First-principles data

formula; symmetry; case; theory; remark; result
Mo₂Re₂S₅Te₃; #6; neutral Re-site vacancy (4-fold site), supercell size: 48 atoms; MS-B86bl; -; density of states within about 0.4 eV of the Fermi energy 0.344 states/eV per atom
Sc6CuTe2; P-62m; -; LAK; doubtful: it includes the strain energy of another functional's geometry; enthalpy of formation -0.57 eV atom⁻¹
Ca₃AlO; #221; -; DFT-r2SCAN; -; "a 4.831 Å; calculated density 2.404 g/cc; ⟨d_NN⟩ 2.616 Å; average distance d_avg from Al to the 12 nearest atoms 3.416 Å"
La₂Rh₂Au; #127; -; DFT-PBEsol; without LO-TO splitting; highest Γ-point phonon frequency 159 1/cm
SnSi3C2Ge2; P3m1; -; MACE-MPA-0 (machine-learned potential); -; "C44 38.87 GPa; ν_H 0.316; empirical-model Hv 6.015 GPa; speed of sound (longitudinal, polycrystalline) 5.774 km s⁻¹; S-wave velocity of the polycrystalline material 2.994 km s⁻¹; Debye temperature from elastic constants 385.1 K"
Hf₃Ti₂Se₉Te; #156; -; DFT (LDA); -; density of states within about 0.4 eV of the Fermi energy 0.278 states/eV per atom
Hf5Rh4Cu; P4/mmm; -; optB88-vdW; doubtful: it includes the strain energy of another functional's geometry; enthalpy of formation -0.78 eV atom⁻¹
Y₂Cu₃Si; #25; Al dopant on a Si site, 1 out of 4; DFT-r2SCAN; -; "a 3.650 Å; cell length b 4.158 Å; lattice parameter c 7.321 Å; doped-site bond distance d_avg, averaged over the 3 nearest neighbours 2.432 Å; relative change in mean atomic volume 0.764 %"